First-principles data

Formula	Case	Theory	Remark	C 1s BE (vs. E_vac of the adsorbate-free surface, one-point calibration to experiment) [eV]
hydroxylated monoclinic HfO₂(1̄11) slab carrying 2.3 terminal OH groups, 2.3 bridging OH groups and 2.3 H₂O molecules per square nanometer of surface	C atom (in C4H12NSi; bonded to 2 H, N and C; C-N 1.50 Å, C-C 1.53 Å) of the adsorbed product of the step O-H* + SiH2(NEt2)2 → O-SiH2(NEt2)* + HNEt2, adsorbed at an areal density of 0.76/nm²	PBEsol ΔSCF on r²SCAN+rVV10 geometries	its lab check passed, but had no case like this; the product may have lower forms	290.20
α-cristobalite SiO2(101) with 4.9 single silanols per nm²	C atom (in C6H18N3Ta; bonded to 3 H and N; one of 6 alike) of the adsorbed product of the step O-Ta(NMe2)4* + H → O-Ta(NMe2)3* + HNMe2 (earlier: Ta(NMe2)5 binds at O-H and loses NMe2 as HNMe2), coverage 0.61 per nm²	r²SCAN ΔSCF on r²SCAN+rVV10 geometries	its lab check passed, but had no case like this; the product may have lower forms	291.07